First-principles data

When the initial uptake of tetrakis(ethylmethylamido)hafnium after the inhibitor butanethiol (100 Pa; a layer with a one-molecule gap in each cell wherever it stays) on pristine Cu(111) compared to a-SiO2 with a surface OH density of 4.1 per nm² (precursor at 10 Pa) is calculated with transition-state theory on optB88-vdW//r2SCAN+rVV10 (no better than guessing on published processes) (remark: r2SCAN+rVV10 missed its lab check on sticking probabilities; first steps on ideal surfaces, not a film's selectivity; one patch of a glass that a learned potential made; the limits are for a further step that takes 1 s or no time; the slab has a lower form; this approach missed its lab check on selectivity; uptake on Cu(111) may be too high; uptake on SiO2 may be too high), the lower limit of log10 r_uptake(Cu(111)) − log10 r_uptake(SiO2) at 150 °C is -22.8, the lower limit of log10 r_uptake(Cu(111)) − log10 r_uptake(SiO2) at 250 °C is -20.0, the upper bound on log10 of the uptake-rate ratio, Cu(111) to SiO2, at 150 °C is -21.0 and the upper bound on log10 of the uptake-rate ratio, Cu(111) to SiO2, at 250 °C is -18.5.